First-principles data

monoclinic Mo2S3Te [#11], freestanding sheet, 1 monolayer | DFT-HSE06 | theoretical lowest direct bandgap 2.078 eV
monoclinic Na2CoGaO4 [#12], (010) face, slab thickness = 7.3 Å | DFT-HSE06 (remark: doubtful: the step to a band edge, which was taken from another method's bands, may not hold here) | electron affinity χ 2.2 eV
tetragonal SiC [#119], boron replacing silicon (BSi), 6.25% B doping, +1% biaxial strain in the (001) plane | GFN1-xTB (tight binding) | theoretical widest band gap in the vicinity of the Fermi level 1.891 eV | theoretical energy separation between the highest filled and lowest empty states 0.000 eV; vs experimental value: undoped SiC (phase not stated): band gap = 2.3 eV (298 K, one of two polymorphs)
trigonal SnGe2 [#156], neutral interstitial fluorine atom (F_i), 24-atom host supercell | optB86b-vdW | near-Fermi-level density of states (DOS, window half-width ≈ 0.4 eV) 0.147 states/eV per atom
trigonal Cd2SSe [#156], gold replacing cadmium (AuCd) (next to 3 S and 1 Se), 1 of 18 replaced | DFT-PBE (remark: doubtful) | net μ_spin per cell 0.217 μB | largest atomic spin magnetic moment 0.050 μB
CrOCl, selenium replacing chlorine (SeCl) in a sheet, 25% Se substitution | PBE+U (remark: doubtful) | electron affinity χ 5.6 eV
vacancy-ordered double perovskite Cs2PbCl6, (110) face, slab thickness = 7.7 Å | MACE-MPA-0 (machine-learned potential) | surface energy γ 0.1 J/m²
trigonal InAl2P2As [#156], oxygen replacing phosphorus (OP) (next to 1 Al and 3 In), 1 of 8 replaced | DFT-PBEsol (remark: doubtful: the moment doesn't fit the electron count, so bands are partly filled on this k-mesh) | net μ_spin per cell 0.555 μB | largest atomic spin magnetic moment 0.043 μB
rhombohedral InGaO3 [#155] | DFT-PBE | lattice constant a 5.330 Å | length of lattice vector c 14.08 Å
monoclinic ZrSnS2Se2 [#6] | DFT (LDA) | near-Fermi-level density of states (DOS, window half-width ≈ 0.2 eV) 0.214 states/eV per atom
monoclinic GaAlAs2 [#8], (010) face, slab thickness = 8.0 Å | PET-MAD-S 1.6+D3(BJ) (machine-learned potential) | surface energy γ 0.8 J/m²
ScNi2Si2 [I4/mmm], (100) surface, 3.8 Å film | DFT-PBE | surface energy γ 1.8 J/m²
orthorhombic Sc3CuAu2Si3 [#38] | PET-OMAD-S (machine-learned potential) | Voigt–Reuss–Hill shear modulus 67.65 GPa | Young's modulus (Voigt–Reuss–Hill average) 170.8 GPa | frequency of the highest optical mode at Γ in the computed cell 352.8 1/cm | mixing energy relative to ScCuSi and ScAuSi in the P31m structure -6.548 meV per atom | Poisson's ratio (Hill) 0.262 | polycrystalline P-wave velocity 5.236 km/s
AlIn3Sb4 [P-43m] | MS2 | mean atomic volume 33 A^3/atom
orthorhombic ZrNbN2 [#51] | DFT-PBE (remark: doubtful: it includes the strain energy of another functional's geometry) | E_form -1.4 eV/atom
monoclinic CuGaSiO4 [#9] | DFT-r2SCAN | lattice constant a 6.019 Å | unit cell dimension b 10.40 Å | length of lattice vector c 5.676 Å
α-cristobalite SiO2 [#92], (100) face, slab thickness = 7.6 Å | DFT-PBEsol | surface energy γ 0.5 J/m²; vs experimental value: SiO2 (phase not stated): mean surface energy = 0.287 J/m²
monoclinic Y2Sc3AlN6 [#8] | PET-OMat-S (machine-learned potential) | incompressibility 166 GPa
tetragonal Sr6GaBiO2 [#123] | SevenNet-l3i5 (machine-learned potential) | incompressibility 29 GPa
GaTe, Sb substituting for Te in a sheet, 1 in 18 | DFT-r2SCAN | ionisation energy 5.4 eV
ZrSe2, freestanding sheet | PBE+rVV10L | electron affinity χ 5.6 eV
monoclinic WMoS3Se [#8], freestanding sheet, 1 monolayer | HSE06@PBE (remark: doubtful) | ionisation energy 6.0 eV
orthorhombic TaWMo2S8 [#25], neutral molybdenum on the sulfur site (MoS) (next to 2 Mo and 1 W), 24-atom supercell, elemental reference states | DFT (LDA) (remark: doubtful: it includes the strain energy of another functional's geometry) | defect formation enthalpy ΔH_f 4.4 eV
tetragonal In4AlP5 [#82] | DFT-PBE (remark: without LO-TO splitting) | maximum zone-center phonon frequency (no LO-TO splitting) 395 1/cm
cubic AuBi2 [#225], (111) face, slab thickness = 8.2 Å | DFT-PBEsol (remark: doubtful: it includes the strain energy of another functional's geometry) | surface energy γ 0.6 J/m²
orthorhombic Pt2GeSi [#51], neutral vacancy on the silicon sublattice (VSi), 32-atom host supercell | DFT-r2SCAN | near-Fermi-level density of states (DOS, window half-width ≈ 0.4 eV) 0.183 states/eV per atom
Li4MnVCo2P4 [I-42m] | DFT-PBE | E_form -0.7 eV/atom
KO3Cl phase II [#160] | DFT-r2SCAN | lattice constant a 5.743 Å | length of lattice vector c 8.507 Å | D_calc 2.513 g cm⁻³ | mean distance to the closest neighbouring atom 1.769 Å | shortest nearest-neighbor distance 1.496 Å; vs experimental value: KO3Cl (monoclinic, P21/m): density = 2.32 g/cm³ (specific gravity)
LaY2AlO6 [R3], Sr substituting for Y (site 1 of 2), 1 in 6 | DFT-r2SCAN | net μ_spin per cell 1 μB | largest atomic spin magnetic moment 0.134 μB
SiGeC2O8 [P1] | HSE06@PBE | theoretical bandgap 6.2 eV
NiAl4 [I4/m] | revPBE (remark: doubtful: it includes the strain energy of another functional's geometry) | E_form -0.2 eV/atom
orthorhombic InGa2P3 [#36], (110) face, slab thickness = 7.8 Å | HSE06@PBE | ionisation energy 5.9 eV